When ordered Ga0.75Al0.25N [No. 215] ((001) plane strained biaxially by +2%, remaining dimensions unchanged) is calculated with PBEsol, the lowest optical-branch frequency at the BZ center (negative for an imaginary mode) is 186.4 1/cm, the direction-averaged optical dielectric constant is 5.717 and the n_avg (long-wavelength limit, mean over directions) is 2.391.

We ran PET-OMAD-S (machine-learned potential) on ScTaSnAs [Pmmn] (remark: doubtful: it relaxed to a cell whose proportions differ from the given one's by over 8%) and found that its lowest optical-branch frequency at the BZ center (negative for an imaginary mode) is -69.65 1/cm.

We ran PBE on L21 NbFe2Al ((001) biaxial strain, ε = +1.5%) and found that its lowest optical-branch frequency at the BZ center (negative for an imaginary mode) is 215.9 1/cm.

We ran PBE+D3(BJ) on NbPI [P-6m2] (on the lattice of NbPBr) and found that its lowest optical-branch frequency at the BZ center (negative for an imaginary mode) is 47.90 1/cm.

When CsTeSeO6 [No. 74] is calculated with SevenNet-l3i5 (machine-learned potential), the lowest optical-branch frequency at the BZ center (negative for an imaginary mode) is -61.85 1/cm.

We ran SevenNet-l3i5 (machine-learned potential) on Y4PN3 [Pm-3m] and found that its lowest optical-branch frequency at the BZ center (negative for an imaginary mode) is 12.85 1/cm.

We ran LDA on CoF2 [P42/mnm] (+1.6% biaxial strain in the (001) plane) and found that its lowest optical-branch frequency at the BZ center (negative for an imaginary mode) is 31.88 1/cm.

When ordered PbSe0.5Te0.5 [No. 123] (+1.5% strain applied along the [110] axis) is calculated with GFN1-xTB (tight binding), the lowest optical-branch frequency at the BZ center (negative for an imaginary mode) is -100.3 1/cm.

We ran PBE+D3(BJ) on InGa2N3 [No. 119] (+2% strain applied along the [001] axis) and found that its lowest optical-branch frequency at the BZ center (negative for an imaginary mode) is 113.2 1/cm.

We ran PET-OMat-S+D3(BJ) (machine-learned potential) on ordered In0.25Ga0.75Sb [No. 115] and found that its lowest optical-branch frequency at the BZ center (negative for an imaginary mode) is 36.94 1/cm.

We ran PET-OMat-S (machine-learned potential) on SnGeSi4N8 [Pm] and found that its lowest optical-branch frequency at the BZ center (negative for an imaginary mode) is 98.90 1/cm.

When ZrSi5N8 [I-4] is calculated with PET-MAD-S 1.6 (machine-learned potential), the lowest optical-branch frequency at the BZ center (negative for an imaginary mode) is 94.48 1/cm.

When WSeTe [No. 186] (+2% strain applied along the [11-20] axis) is calculated with optB88-vdW, the lowest optical-branch frequency at the BZ center (negative for an imaginary mode) is 17.95 1/cm.

We ran PET-OMAD-S+D3(BJ) (machine-learned potential) on 2H-AgInO2 ((0001) biaxial strain, ε = -2%) and found that its lowest optical-branch frequency at the BZ center (negative for an imaginary mode) is 22.27 1/cm.

We ran MACE-MPA-0+D3(BJ) (machine-learned potential) on a two-dimensional structure of ordered W0.5Mo0.5S2 (-0.5% equibiaxial in-plane strain) and found that its lowest optical-branch frequency at the BZ center (negative for an imaginary mode) is 133.6 1/cm.

We ran PBE+D3(BJ) on CdI2 [No. 166] and found that its lowest optical-branch frequency at the BZ center (negative for an imaginary mode) is 52.36 1/cm, its direction-averaged optical dielectric constant is 5.311, its n_avg (long-wavelength limit, mean over directions) is 2.304 and its ne − no is -0.185. When CdI2 (phase not stated) is measured, the electronic permittivity is 4.3 (along c, infrared reflectivity), the refractive index is 2.7 (at 600 nm) and the size of the birefringence is 0.3 (single crystal, at 400 nm, approximate, uniaxial negative, near absorption threshold).

When InGaAsSb [No. 160] is calculated with PET-OMat-S (machine-learned potential), the lowest optical-branch frequency at the BZ center (negative for an imaginary mode) is 40.19 1/cm.

When ordered Al0.25In0.75As [No. 215] is calculated with PBEsol, the lowest optical-branch frequency at the BZ center (negative for an imaginary mode) is 48.02 1/cm.

We ran PBE on LiBiO2 [No. 166] and found that its lowest optical-branch frequency at the BZ center (negative for an imaginary mode) is -179.8 1/cm.

When Fe3Co3Ga2 [R-3m] is calculated with SevenNet-l3i5 (machine-learned potential) (remark: not the ground state), the lowest optical-branch frequency at the BZ center (negative for an imaginary mode) is 81.69 1/cm.

We ran PET-OMat-S (machine-learned potential) on CdCo2O3 [No. 119] (remark: not the ground state) and found that its lowest optical-branch frequency at the BZ center (negative for an imaginary mode) is 79.04 1/cm.

We ran SevenNet-0+D3(BJ) (machine-learned potential) on Li2AgBr3 [No. 12] and found that its lowest optical-branch frequency at the BZ center (negative for an imaginary mode) is 41.89 1/cm.

When GeSi5 [No. 156] (under an applied pressure of 1 GPa) is calculated with GFN1-xTB (tight binding), the lowest optical-branch frequency at the BZ center (negative for an imaginary mode) is 71.16 1/cm.

We ran PET-OMAD-S (machine-learned potential) on Hg3ZnSe4 [P3m1] and found that its lowest optical-branch frequency at the BZ center (negative for an imaginary mode) is 17.45 1/cm.